DFT results

Crystal & Space group & System & Functional & Remark & CBM effective mass [m₀] & experiment \\
\hline
ordered AlP0.5As0.5 & Pm & - & r²SCAN & - & 0.32 & - \\
ordered MoSe0.5S1.5 & - & ultrathin sheet, -0.8% uniaxial strain along a shortest lattice vector & PW91 & - & 0.58 & - \\
Ca2MgZn3O6 & R3 & -3% biaxial strain in the (0001) plane, other dimensions held & PBE & - & 0.27 & - \\
ZrO2 & Pca21 & +1% biaxial strain in the (001) plane & r²SCAN & doubtful & 1.98 & - \\
half-Heusler TiNiSi & - & - & PW91 & - & 0.90 & - \\
tetragonal bismuthyl chloride & P4/nmm & - & r2SCAN+rVV10 & - & 0.35 & - \\
HfSnTe2Se2 & C2 & -0.75% uniaxial strain along [100] & GLLB-SC & - & 0.52 & - \\
ordered Sn0.75Si0.25C & P-43m & +1% biaxial strain in the (001) plane & PBEsol & doubtful: the k-points may have missed a band edge, or a crossing of bands & 0.42 & - \\
Pb2ZrSnO6 & P4mm & - & LDA & - & 0.41 & - \\
YInGa2O6 & R3 & - & PBE & - & 0.27 & - \\
YScInN3 & P3m1 & - & r²SCAN & - & 0.50 & - \\
MgPbSe2 & R3m & - & RPBE & - & 0.57 & - \\
Y2GeSiO7 & Cm & - & r²SCAN & - & 0.48 & - \\
SiO2 (silicon dioxide) & P6222 & +1% biaxial strain in the (0001) plane & PBEsol & - & 0.52 & SiO2 (amorphous): electron mass = 0.5 m_e (film, tunnelling effective mass, thermally grown thin oxide, Fowler-Nordheim tunnelling) \\
ordered Ca0.5Sr0.5TiO3 & Amm2 & -3% biaxial strain in the (001) plane & r²SCAN & - & 0.65 & - \\
SnSi2C3 & Cm & +0.75% biaxial strain in the (001) plane & r²SCAN & - & 0.31 & - \\
CuInO2 (copper indium oxide) & R-3m & on the lattice of CuRhO2 & r²SCAN & - & 0.52 & - \\
AgAl5Se8 & F-43m & -4.5% biaxial strain in the (001) plane, other dimensions held & PBE & - & 0.14 & - \\
ordered Mg0.125Zn0.875O & Cm & +1% uniaxial strain along [100] & PBE+D3(BJ) & - & 0.19 & - \\
ordered Hf0.75Zr0.25Se2 & C2/m & +2% biaxial strain in the (100) plane & PBE & doubtful & 0.52 & - \\
GaTe (gallium(II) telluride) & - & ultrathin sheet & PBE & - & 0.28 & - \\
Sb2Te3 & - & sheet, +1.5% biaxial strain in its plane & PBEsol+D3(BJ) & - & 0.09 & - \\
BAl5N5P & P3m1 & +2.4% uniaxial strain along [0001] & LDA & - & 0.66 & - \\
ordered Na0.5Li0.5BiO3 & R3 & - & PBEsol & - & 0.53 & - \\